Computed values

diffusion of Pt along the Σ9 (221)[1-10] symmetric tilt grain boundary of fcc Cu | r2SCAN (remark: this method missed its lab check) | activation energy for diffusion along [1-10] (including any defect formation energy) 1.12 eV | activation energy for diffusion along [11-4] (including any defect formation energy) 1.12 eV